* Rh₃Ni₄ intermetallic, (001) film, about 12 Å thick ({100} on the underlying cubic axes), with Ir for the outermost Rh: HSE06 magnetic moment per atom 0.96 Bohr magnetons per atom
* MgFe3C (Pm-3m): LDA magnetic moment per atom 0.80 Bohr magnetons per atom
* (100) NpAsS surface (P4/nmm), 7.6 Å film: PBEsol magnetic moment per atom 1.26 Bohr magnetons per atom
* Ti₂Mn₂VNiAl₂ (P-4m2): r2SCAN magnetic moment per atom 0.89 Bohr magnetons per atom
* Sc4CoNi3 (P4/mmm): PBEsol magnetic moment per atom 0.04 Bohr magnetons per atom
* hafnium zirconium vanadium selenide HfZrV₂Se₈ (C2/m), sheet, 2 layers: HSE12s magnetic moment per atom 0.23 Bohr magnetons per atom
* CrCo₄ intermetallic (I4/m), (001) facet, 5.2 Å film: r2SCAN (remark: doubtful: the cells may be in different spin or electronic states, so their differences needn't come from the stated change) magnetic moment per atom 2.21 Bohr magnetons per atom
* MnRhAs (P63mc), (11-20) surface, 6.0 Å film: PBEsol magnetic moment per atom 1.26 Bohr magnetons per atom
* Fe₅PtPdNi₃ intermetallic (P4mm), (110) facet, 7.3 Å film: PBEsol magnetic moment per atom 1.70 Bohr magnetons per atom
* TaVRuAl intermetallic (F-43m), (110) facet, 4.4 Å film: PBEsol+SOC magnetic moment per atom 0.58 Bohr magnetons per atom
* double perovskite Sr₂CeIrO₆: HISS magnetic moment per atom 0.10 Bohr magnetons per atom
* Co₃Ru₃Ge₂Si (P-62m): optB88-vdW magnetic moment per atom 0.60 Bohr magnetons per atom